First-principles data

Q: What does PET-MAD-S 1.6 (machine-learned potential) give for Pd7InSb2 in I4/mmm, no. 139?
A: The formation energy is -0.5 eV/atom.

Q: What does AM05 give for Ta3Al2C in P4132, no. 213?
A: The formation energy is -0.5 eV/atom.

Task: estimate the vdW-DF-cx result for PdNi2Al3 in P4/mmm, no. 123 (remark: doubtful: it includes the strain energy of another functional's geometry).
Answer: formation energy -0.7 eV/atom

Task: estimate the DFT-HSE06 result for Au3Sb2 in P-3m1 (remark: doubtful: it includes the strain energy of another functional's geometry).
Answer: formation energy 0.1 eV/atom

Q: What does DFT-r2SCAN give for Fr2NiCl6 in Fm-3m, no. 225?
A: The formation energy is -1.4 eV/atom.

Q: What does N12 give for AgCuIn2Te3S in Cm?
A: The formation energy is -0.2 eV/atom.

Task: estimate the DFT-r2SCAN result for Ni3Ge2 in R-3m.
Answer: formation energy -0.3 eV/atom

Task: estimate the DFT-r2SCAN result for Cu2In2TeSeS2 in P1, no. 1.
Answer: formation energy -0.5 eV/atom

Task: estimate the DFT (LDA) result for Y8Ir6CuAu in I4/mmm, no. 139 (remark: doubtful: it includes the strain energy of another functional's geometry).
Answer: formation energy -0.7 eV/atom

Q: What does DFT-r2SCAN give for La2C2O in C2/c, no. 15?
A: The formation energy is -1.4 eV/atom.

Q: What does DFT (LDA) give for CuIn2PSe2 in I-4m2, no. 119 (remark: doubtful: it includes the strain energy of another functional's geometry)?
A: The formation energy is -0.3 eV/atom.

Q: What does revTPSS give for Cd2SPo in I-42d, no. 122 (remark: doubtful: it includes the strain energy of another functional's geometry)?
A: The formation energy is -0.3 eV/atom.

Task: estimate the optB88-vdW result for K2PdHg2Cl8 in C2/m (remark: doubtful: it includes the strain energy of another functional's geometry).
Answer: formation energy -1.2 eV/atom

Q: What does SevenNet-0 (machine-learned potential) give for Zr2O in P42/mnm, no. 136 (remark: doubtful: it relaxed to a cell whose proportions differ from the given one's by over 8%)?
A: The formation energy is -1.8 eV/atom.

Q: What does DFT (LDA) give for Zr3CoNi2Al3 in P-62m, no. 189 (remark: doubtful: it includes the strain energy of another functional's geometry)?
A: The formation energy is -0.6 eV/atom.

Task: estimate the r2SCAN+SOC result for HfTi4C2N3 in C2/m (remark: doubtful: it includes the strain energy of another functional's geometry).
Answer: formation energy -1.6 eV/atom

Q: What does DFT-PBEsol give for ZnGeAs2 in Ama2?
A: The formation energy is -0.1 eV/atom.
In experiments on ZnGeAs2 (I-42d), the formation enthalpy is -73.2 kJ/mol.

Task: estimate the RPA@PBEsol result for HfFe2Ni3 in Imm2 (remark: doubtful: it includes the strain energy of another functional's geometry).
Answer: formation energy -0.2 eV/atom

Q: What does MACE-MPA-0 (machine-learned potential) give for Ni2CuAuTe8 in C2/m?
A: The formation energy is -0.2 eV/atom.

Task: estimate the DFT-PBEsol result for Sr4Cd2BiSb3 in Cm, no. 8.
Answer: formation energy -0.8 eV/atom

Q: What does MACE-MPA-0 (machine-learned potential) give for Sr2YTaO6 in I4/m, no. 87?
A: The formation energy is -3.3 eV/atom.

Task: estimate the DFT (LDA) result for Mg4Co3IrSn4 in I-42m (remark: doubtful: it includes the strain energy of another functional's geometry).
Answer: formation energy -0.2 eV/atom

Q: What does DFT-HSE06 give for Pb2Sn2SeTe3 in R3m, no. 160?
A: The formation energy is -0.4 eV/atom.

Q: What does DFT-PBEsol give for InGa3As2Sb2 in Cm?
A: The formation energy is -0.1 eV/atom.